First-principles data

The (100) surface of Zn7Ir3 [C2/m] (thickness t = 20.0 Å) was studied in DFT-LDA, where its work function equals 4.33 eV.
Within rMS-RPBEl, the (110) surface of CuPd2Ta [P4/mmm] (thickness t = 10.0 Å) is found to have a work function of 4.31 eV.
The (11-20) surface of Sc2AsTe [P63/mmc] (thickness t = 9.8 Å) was studied in r2SCAN meta-GGA, where its work function equals 3.72 eV.
The (001) surface of Ga2In2IrSr [Pmma] (thickness t = 21.8 Å) was studied in r2SCAN meta-GGA, where its work function equals 3.07 eV.